Simulation summary

Q: What does DFT (r2SCAN) give for GdO16RbSn12Sr2 (P1)?
A: The bulk modulus B is 33 GPa.

Task: estimate the the study of adsorption in HSE06 (starting from r²SCAN's structures) result for a (101) slab of Cu2Ni (Immm).
Answer: H adsorption energy (HSE06) -0.48 eV